Calculations on interstitial H (charge +1; 8.2 Å into the Si from the interface; nearest its centre are H at 0.0 Å, Si at 1.6 Å and Si at 1.6 Å) in a stack of SiO2 on Si(001) under 1.5% biaxial tension with PBEsol on HSE06 geometries (remark: atoms' shifts narrowly missed their lab check; one small model of the interface) yield a defect-induced initial-state ΔEB(Si 2p) for one atom at a distance of 4.1 Å from the defect center of 0.32 eV.
With PBEsol on HSE06 geometries, we obtain for an O vacancy (charge 0; 4.6 Å into the amorphous SiO2 from the interface at the Si face (0001) of 4H-SiC; nearest its centre are Si at 1.3 Å, Si at 1.3 Å and O at 2.4 Å) in a stack of nitrided SiO2 on the (0001) and (000-1) faces of 4H-SiC (remark: atoms' shifts narrowly missed their lab check; one small model of the interface) a defect-induced Si 2p core-level binding energy shift (initial-state approximation, mean of 2 atoms at 1.3 Å from the defect centre) of -0.04 eV, an initial-state contribution to the defect-induced O 1s binding-energy shift ΔEB of an individual atom 2.4 Å from the defect center (algebraically lower of 2 distinct shifts at that distance) of -0.06 eV, a defect-induced chemical shift of the oxygen 1s binding energy (initial state, one atom, higher-valued of 2 environments at 2.4 Å from the defect centre) of 0.09 eV, a defect-induced O 1s core-level binding energy shift (initial-state approximation, mean of 2 atoms at 2.5 Å from the defect centre) of -0.01 eV, an initial-state contribution to the defect-induced O 1s binding-energy shift ΔEB of an individual atom 2.6 Å from the defect center (algebraically lower of 2 distinct shifts at that distance) of -0.04 eV and a defect-induced chemical shift of the oxygen 1s binding energy (initial state, one atom, higher-valued of 2 environments at 2.6 Å from the defect centre) of 0.02 eV.